DFT results

Sc3AsSe (space group R3m); r2SCAN; computed bandgap 0.00 eV
orthorhombic CuNb2O6; r2SCAN+U; computed E_g^dir 2.40 eV; computed band gap with SOC 2.33 eV [observed: CuNb2O6 (phase not stated): band gap 1.9 eV]
KCuTe (space group No. 194), bands: hse06, direction: fastest, kelvin: 300, field: 100, length: 50; ensemble Monte Carlo (on r2SCAN's valleys corrected by HSE06); average electron velocity over the first 50 nm at 100 kV/cm 2.74 10⁷ cm/s; Monte Carlo electron mobility along the field 700 cm2/V·s
Hf2TiNbN4 (space group No. 119); r2SCAN; computed bandgap 0.00 eV
BaZn2Sb2 (space group No. 164); r2SCAN; bulk elastic modulus 45 GPa
ordered K3Ta1.5Nb1.5O12B2(10-12) (space group No. 189); r2SCAN; surface energy γ 1.16 J/m^2
CuCr2Te4 (space group Fd-3m), (210) surface; r2SCAN; surface energy γ 0.63 J/m^2
ScTiH4 (space group No. 166); r2SCAN+rVV10; formation energy per atom -0.65 eV/atom
Cs2RbGaOS2(010) (space group No. 14); r2SCAN; surface energy γ 0.22 J/m^2
Nb6Bi2O (space group P-4m2); r2SCAN+rVV10; net magnetization 0.00 Bohr magnetons per atom
body-centered cubic SF6; r2SCAN+rVV10; net magnetization 0.00 Bohr magnetons per atom
La3Au3Sb4 (space group I-43d); r2SCAN+rVV10; crystal density 9.47 g/cm³; formation energy with respect to competing phases -71 meV per atom; cohesive energy per atom 4.62 eV/atom
TaCu3Po4 (space group No. 111); r2SCAN; cell volume per atom 28.9 A^3/atom
Mg2ReNi6H9 (space group No. 162); r2SCAN; bulk elastic modulus 157 GPa
YGaAl2 (space group No. 123), spin-orbit: if heavy; phonons alone in r2SCAN, at 300 K; ρ_ph(300 K) from r2SCAN with any SOC correction 12.01 micro-ohm cm; r2SCAN electron mean free path at 300 K, including any spin-orbit correction 11.0 nm
ScMo(BO3)2 (space group No. 148); HSE06; computed E_g^dir 3.68 eV; computed band gap with SOC 3.62 eV; crystal density 4.29 g/cm³; formation energy with respect to competing phases 6 meV per atom